compound & space group & case & method & remark & result \\
\hline
V3Cr & P4/mmm & - & DFT-r2SCAN & - & DOS within ~0.4 eV of E_F 1.340 states/eV per atom \\
MgPtCuIn & F-43m & (110) surface, 11.2 Å film & r2SCAN+SOC & - & work function Φ 4.21 eV \\
Ba2MgAu & R3m & - & DFT-r2SCAN & - & lattice parameter a 4.789 angstrom; unit-cell parameter c 25.88 angstrom \\
TiMo4 & R-3m & (0001) facet, t_film = 13.6 Å & DFT-HSE06 & doubtful: it includes the strain energy of another functional's geometry & surface energy γ 3.07 J m-2 \\
Rh3Pt5 & I4/mmm & Zn-for-Pt substitution (next to 8 Pt and 4 Rh), doped with 5% zinc & DFT-HSE06 & - & DOS within ~0.4 eV of E_F 1.076 states/eV per atom \\
RbMgAgTe2 & - & thin film exposing the (100) face, thickness ~9 Å, Se replacing the outermost Te atoms & DFT-PBEsol & - & E_vac − E_VBM 4.09 eV \\
SrMg6In2 & P4/mmm & - & MACE-MPA-0 (machine-learned potential) & - & atomic volume 26.0 Å³/atom \\
TaNbMoMn & F-43m & (110) facet, t_film = 4.4 Å & DFT-r2SCAN & doubtful & DOS within ~0.2 eV of E_F 1.177 states/eV per atom \\
Ta4Mo & I4/mmm & (101) facet, t_film = 9.5 Å & DFT-HSE06 & - & DOS within ~0.2 eV of E_F 0.798 states/eV per atom \\
Cd2Zn4S5Se & R3m & - & DFT-PBEsol & - & calculated largest eigenvalue gap in the neighborhood of the Fermi level 0.606 eV; calculated HOMO-LUMO gap 0.606 eV \\
K2CeCuAgS4 & Cm & - & DFT-r2SCAN & - & enthalpy of mixing ΔH_mix from the C2/m end members K2CeCu2S4 and K2CeAg2S4 13.35 meV per atom \\
AuAgSb & F-43m & (110) facet, t_film = 18.2 Å & HSEsol & - & calculated bandgap energy 0.00 eV \\
In8Sn3 & C2/m & (100) facet, t_film = 10.2 Å & vdW-DF & - & work function Φ 3.66 eV \\
GaAl3As2Sb2 & Cm & - & DD-PBE0 & - & calculated bandgap energy 0.93 eV \\
Zr3GeSi & C2/m & Sb-for-Si substitution, substitution level 1/6 & TM & doubtful: it includes the strain energy of another functional's geometry & energy of substitution 0.69 eV \\
GeBiTe3 & P-31m & Sn-for-Bi substitution, substitution level 1/6 & PET-OMAD-S+D3(BJ) (machine-learned potential) & - & energy of substitution -0.02 eV \\